Computed values

Crystal & Space group & Case & Method & Remark & Result & measured \\
\hline
Zr2NiP2 & P63/mmc & (11-20) surface, 3.7 Å film & HSE & doubtful: it includes the strain energy of another functional's geometry & surface energy σ 1.89 J/m2 & - \\
tetragonal Cr₂FeGaN & P4/mmm, No. 123 & neutral antisite iron on the chromium sublattice, simulation box of 30 atoms & PBEsol+DMFT & - & max. long-lived d moment (PM state) 2.321 μB; maximum instantaneous local moment of a d shell 2.955 μB & - \\
monoclinic Hf₂WTiO₈ & Pm, No. 6 & - & PBEsol+DMFT & - & max. long-lived d moment (PM state) 0.066 μB; maximum instantaneous local moment of a d shell 1.124 μB & - \\
TiPtAuCu & I-4m2 & - & HSE & - & average electron speed at the Fermi level 2.750 10⁵ m/s & - \\
rhombohedral dimolybdenum carbide(112̄0) slab & R3̄m, No. 166 & slab thickness = 8.9 Å & GGA-PBEsol & - & computed energy band gap 0.00 eV & bulk Mo2C (phase not stated): band gap = 0 eV (a metal, no gap) \\
trigonal MnSeTe & P3m1, No. 156 & isolated sheet, number of layers: 1 & r²SCAN+rVV10 & doubtful & work function 4.79 eV & - \\
cubic Fr₂LaAgBr₆ & Fm3̄m, No. 225 & bromine-site selenium, on 1 of 18 sublattice sites & optB86b-vdW & - & total spin moment m_s of the cell 1.001 μB; maximum spin magnetic moment on a single atom 0.306 μB & - \\
tetragonal Ca₂MgPd₃Sb₄ & P4̄m2, No. 115 & neutral antimony vacancy defect (site 1 of 3), 30-atom cell, chemical potentials of the pure elements & GAM & doubtful: it includes the strain energy of another functional's geometry & defect formation enthalpy ΔH_f 0.30 eV & - \\
Ba6S5Te & C2/m & Sb substituting for Te, 1 in 4 & HSE & - & a-axis length 8.010 Å; b lattice parameter 13.87 Å; c-axis length 7.959 Å; average of the 6 shortest interatomic distances from the doping site 3.418 Å; per-atom volume change ΔV/V_0 0.158 % & - \\
rhombohedral ordered Sc₀.₄In₀.₆N(112̄0) slab & R3m, No. 160 & slab thickness = 7.0 Å & HSE & - & computed lowest direct band-gap energy E_dir 1.865 eV & - \\
Y4PdZn2Al & R-3m & (10-10) surface, 7.2 Å film & HSE & - & work function 3.22 eV & - \\
LaRuSn & - & slab model of the (001) surface, slab thickness of about 10 Å, indexed in the ordered cell, La atoms nearest the surface replaced with Lu & r²SCAN & - & DOS near E_F (about ±0.2 eV) 0.609 states/eV per atom & - \\
orthorhombic Ca₂MgPAs(010) slab & Cmc2₁, No. 36 & slab thickness = 7.9 Å & GGA-PBEsol & - & VBM depth below vacuum 3.38 eV & - \\
trigonal Sn₃Ge₇Si₂ & P3m1, No. 156 & - & HSE & doubtful & DOS near E_F (about ±0.4 eV) 0.120 states/eV per atom & - \\
monoclinic Si₆C₅Ge & Pm, No. 6 & carbon-site phosphorus (site 5 of 5), with 10% phosphorus & r²SCAN & - & a-axis length 5.733 Å; b lattice parameter 3.228 Å; c-axis length 8.000 Å; average of the 4 shortest interatomic distances from the doping site 2.218 Å; per-atom volume change ΔV/V_0 5.107 % & - \\
rhombohedral InSnBr₃(101̄1) slab & R3̄, No. 148 & slab thickness = 12.8 Å & HSE & - & electron affinity (EA) 3.18 eV & - \\
tetragonal CeIr₂Sn₂(100) slab & P4/nmm, No. 129 & slab thickness = 4.4 Å & r²SCAN & doubtful: it includes the strain energy of another functional's geometry & surface energy σ 0.91 J/m2 & - \\
Mg3CdSn2O8 & Pm & - & GGA-PBEsol & - & electron band mass 0.27 m_e & - \\
half-Heusler ZrIrAs & - & iridium-site iron, on 1 of 8 sublattice sites & r²SCAN & - & a-axis length 6.097 Å; average of the 8 shortest interatomic distances from the doping site 2.569 Å; per-atom volume change ΔV/V_0 -1.275 % & - \\
cubic TiNb₃ & Fm3̄m, No. 225 & - & GGA-PBEsol & - & elastic stiffness coefficient c44 16.98 GPa; ν (Hill average) 0.427; polycrystalline P-wave velocity 4.994 km/s; S-wave velocity of the polycrystalline material 1.782 km/s; Debye temperature derived from elastic moduli 233.6 K & Ti0.25Nb0.75 (alloy, Im-3m): Debye temperature = 265 K (calorimetric, low-temperature specific heat) \\
monoclinic Co₅Pd₂(001) slab & C2/m, No. 12 & slab thickness = 15.1 Å & HSE & - & work function 4.21 eV & - \\
monoclinic TiSnSe₄ & C2/m, No. 12 & isolated sheet, number of layers: 1 & rVV10 & - & energy of cleavage 0.40 J/m2 & - \\
HfVSn2O8 & Immm & - & PBEsol+SOC & - & maximum spin magnetic moment on a single atom 0.949 μB; largest orbital moment magnitude on any atom 0.037 μB & - \\
tetragonal IrRhCoAl₃ & P4mm, No. 99 & - & PET-OMat-S (machine-learned potential) & - & lowest zone-centre optic mode frequency (negative when imaginary) 105.6 cm-1 & - \\
monoclinic Fe₄PdPtNi₁₀ & P2/m, No. 10 & - & EV93 & - & computed energy band gap 0.00 eV & - \\
tetragonal potassium tetrafluorobromate(III) & I4/mcm, No. 140 & neutral fluorine vacancy defect, 24-atom cell, chemical potentials of the pure elements & LDA & doubtful: it includes the strain energy of another functional's geometry & defect formation enthalpy ΔH_f 3.00 eV & - \\
trigonal BaIrSbO₆(112̄0) slab & P312, No. 149 & slab thickness = 10.6 Å & vdW-DF-cx & - & maximum spin magnetic moment on a single atom 0.670 μB & - \\
tetragonal Sr₂Au₃Al₄Sb & P4̄m2, No. 115 & - & HSE & - & DOS near E_F (about ±0.4 eV) 0.361 states/eV per atom & - \\
orthorhombic MnNiGe & Pnma & - & PBEsol+DMFT & - & max. long-lived d moment (PM state) 3.133 μB; maximum instantaneous local moment of a d shell 3.377 μB & - \\
tetragonal ZrTi₄Co(110) slab & P4/mmm, No. 123 & slab thickness = 6.3 Å & GGA-PBEsol & - & mean distance to the closest neighbouring atom 2.611 Å; film thickness t from the outermost nuclear positions 4.104 Å; shortest interatomic distance 2.394 Å & - \\
tetragonal Cs₂NbClI₅ & I4mm, No. 107 & - & r²SCAN+SOC & doubtful: it includes the strain energy of another functional's geometry & E_form -1.39 eV/atom & - \\
rhombohedral ZnReF₆ & R3̄, No. 148 & - & r²SCAN & - & electron band mass 2.84 m_e & - \\